First-principles data

[DD-PBE0 on HSE06 geometries] HfZrO₄ in Pc, Al incorporated on the Hf sublattice neighboring F incorporated on the O sublattice, polar orthorhombic phase, Hf and Zr in alternate (001) planes, charge -1, spin 1/2, on the O site with 2 Hf and 1 Zr at a mean 2.11 Å, about C1 symmetry, nucleus: Zr with 6 O at 2.05 to 2.25 Å and 1 F at 2.56 Å, with the most spin (remark: hardly checked against measurements for such a metal; the orbital term is left out, and may be large; the isotropic part lacks core polarization): ⁹¹Zr anisotropic hyperfine coupling constant b (A∥ = a + 2b) = -16.4 MHz
[PBEsol on HSE06 geometries] wurtzite AlN in P6₃mc, Ca incorporated on the Al sublattice neighboring Zr incorporated on the Al sublattice, charge +1, spin 1/2, about C1 symmetry, nucleus: Zr with 4 N at 1.99 to 2.07 Å, part of the defect, 4.73 Å from the atom with the most spin (remark: the isotropic part lacks core polarization): ⁹¹Zr anisotropic hyperfine coupling constant b (A∥ = a + 2b) = -0.06 MHz
[DD-PBE0 on HSE06 geometries] monoclinic ZrO₂, Pd incorporated on the Zr sublattice, charge +1, spin 1/2, about C1 symmetry, nucleus: Zr with 7 O at 2.04 to 2.30 Å, 4.78 Å from the atom with the most spin (remark: hardly checked against measurements for such a metal; a lower, rearranged state exists; the isotropic part lacks core polarization): ⁹¹Zr anisotropic hyperfine coupling constant b (A∥ = a + 2b) = -0.60 MHz
[HSE06] hexagonal La₂O₃ in P-3m1, Zr incorporated on the La sublattice neighboring a H interstitial defect, charge +1, spin 1/2, about C1 symmetry, nucleus: Zr with 5 O at 2.05 to 2.22 Å and 1 H at 2.42 Å, part of the defect, 2.42 Å from the atom with the most spin (remark: hardly checked against measurements for such a metal; this charge is never the stable one; the orbital term is left out, and may be large; the isotropic part lacks core polarization): ⁹¹Zr anisotropic hyperfine coupling constant b (A∥ = a + 2b) = -19.6 MHz